compound  case  functional  B–F bond length at the defect [Å]
gallium nitride (GaN)  defect pair of Ga-site B and F at an interstitial site, q = 0, point group C1, approximately Cs  RPBE at r2SCAN's lattice  1.403